Task: estimate the r2SCAN meta-GGA result for C on Si's site next to Ga on Si's site in α-quartz SiO2 (P3221) (charge -1) (remark: such values missed their lab check).
Answer: initial-state O 1s BE shift vs. pristine bulk (one atom, 2.9 Å from defect center) -1.81 eV, initial-state Si 2p BE shift vs. pristine bulk (one atom, 3.2 Å from defect center) -0.50 eV, initial-state O 1s BE shift vs. pristine bulk (one atom, 3.3 Å from defect center) -0.95 eV, initial-state Si 2p BE shift vs. pristine bulk (one atom, 3.5 Å from defect center) -0.47 eV, initial-state Si 2p BE shift vs. pristine bulk (one atom, 3.6 Å from defect center) -1.31 eV and initial-state Si 2p BE shift vs. pristine bulk (one atom, 3.8 Å from defect center) -0.53 eV

Q: What does r2SCAN meta-GGA give for a C interstitial defect (C_i) in alpha-aluminum oxide (#167) (q = +4) (remark: such values missed their lab check; metastable, as the same atoms form a lower defect)?
A: The initial-state O 1s core-level shift (CLS, binding-energy scale) from the perfect lattice for one atom in the shell 1.4 Å from the defect center, ranked 3rd of the shell's 3 site classes by decreasing value is 3.86 eV, the mean initial-state O 1s binding energy shift from the pristine crystal for 2 atoms at 1.4 Å from the defect centre, 2nd highest in value of 3 inequivalent sets there is 4.17 eV, the initial-state O 1s ΔBE referenced to the defect-free host (1 atom, distance to defect center 1.4 Å, algebraic maximum over 3 nonequivalent sites at that distance) is 4.24 eV, the initial-state O 1s BE shift vs. pristine bulk (one atom, 2.8 Å from defect center) is 1.64 eV, the initial-state O 1s BE shift vs. pristine bulk (one atom, 3.0 Å from defect center) is 1.35 eV and the O 1s XPS BE shift vs. pristine bulk in the initial-state approximation (single atom 3.1 Å from the defect centre, 4th highest in value of 4 environments at this distance) is 1.32 eV.

Task: estimate the r2SCAN meta-GGA result for S at the O position next to an O-site vacancy (SO–VO) in monoclinic hafnia (#14) (q = +2, 3-fold coordinated O site, host O–Hf bond lengths 2.04–2.14 Å) (remark: such values missed their lab check).
Answer: initial-state O 1s BE shift vs. pristine bulk (one atom, 4.1 Å from defect center) 0.60 eV and initial-state O 1s BE shift vs. pristine bulk (one atom, 5.5 Å from defect center) 0.60 eV